Ba2LuBiO6 (R-3) | DFT-r2SCAN | ρ_calc 8.09 g/cc | energy above the convex hull of competing phases -98 meV atom⁻¹ | cohesive energy E_c 5.45 eV per atom
NaMoO2 (R-3m) | DFT-r2SCAN | atomic volume 10.5 A^3/atom
CoNiPt2 (P4/mmm) | r²SCAN+rVV10 | ρ_calc 16.03 g/cc | energy above the convex hull of competing phases -3 meV atom⁻¹ | cohesive energy E_c 5.67 eV per atom | density of states at the Fermi level 0.73 per eV per atom
UB2C (R-3m) | DFT-PBE | ρ_calc 10.25 g/cc | energy above the convex hull of competing phases 53 meV atom⁻¹ | cohesive energy E_c 7.04 eV per atom | density of states at the Fermi level 0.63 per eV per atom
SrThF6 (I41/a) | r²SCAN+rVV10 | ρ_calc 5.69 g/cc | cohesive energy E_c 5.91 eV per atom
AgBiSeBr2 (Cmc21) | HSE06+D3 | magnetic moment per atom 0.00 Bohr magnetons per atom
CsCr2F6 (C2/m) | PBE+U | computed band-gap energy 0.65 eV
ZnGaO(PO4) (C2/m) | DFT-r2SCAN | compression modulus 87 GPa
cobalt hydroxyfluoride (Co(OH)F) (Pnma) | r²SCAN+U+rVV10 | computed band-gap energy 3.64 eV
ZrSiB (P63/mmc) | DFT-r2SCAN | computed band-gap energy 0.00 eV
Cs2LaBiSe4 (R-3m) | HSE06+D3 | computed band-gap energy 1.69 eV
NaScV3O5 (P2/m) | r²SCAN+U | ρ_calc 4.68 g/cc | energy above the convex hull of competing phases 21 meV atom⁻¹
Li2Ag2SiTe4 (Ccce) | DFT-r2SCAN | ρ_calc 4.81 g/cc | cohesive energy E_c 2.97 eV per atom
Sc3MgRu2 (P4/mmm) | DFT-r2SCAN | shear modulus 43 GPa | Young's modulus 111 GPa
ferrous oxide (FeO) (Cmcm) | r²SCAN+U | ρ_calc 5.82 g/cc | energy above the convex hull of competing phases 94 meV atom⁻¹ [expt.: FeO (wüstite, rock-salt, Fm-3m): density 5.5 g/cm³]
Cs6Ni2O7 (P-1) | r²SCAN+rVV10 | computed E_g (direct) 0.33 eV
Ru2As (Pnma), compare: mixture | PBEsol against the same mixture | energy above the competing phase assemblage at the GGA-PBEsol level 119 meV atom⁻¹
AlSbF6 (R-3) | DFT-r2SCAN | compression modulus 22 GPa
CsCo2Cl5 (Cmmm) | r²SCAN+U+rVV10 | magnetic moment per atom 0.00 Bohr magnetons per atom
Cu2ZnTcO6 (P-1) | DFT-r2SCAN | ρ_calc 5.94 g/cc | energy above the convex hull of competing phases 96 meV atom⁻¹ | cohesive energy E_c 4.41 eV per atom
WBe2 (P6/mmm) | DFT-PBE | magnetic moment per atom 0.00 Bohr magnetons per atom
KB5O7(OH)2·H2O (P21/c) | an optimally tuned hybrid (PBE-based) | offset of the lowest direct gap above the band gap, calculated with the optimally tuned hybrid 0.00 eV | tuned short-range Fock exchange fraction α 40.0 % | spatial spread of the Wannier orbital on which the hybrid functional is tuned 0.81 Å²
KAgSe (P4/nmm) | r²SCAN+rVV10 | ΔH_f -0.80 eV per atom
U2GeO2 (P-3m1) | DFT-r2SCAN | magnetic moment per atom 0.00 Bohr magnetons per atom